Task: estimate the r²SCAN+rVV10 result for the ligand transfer F* + SOCl2 → Cl* + SOFCl, which hands Cl to a top Hf atom (originally bonded to 6 F) on HfF4 (100) surface (1.52 nm² surface cell).
Answer: r(Cl–Hf) for the newly formed bond, product 2.30 Å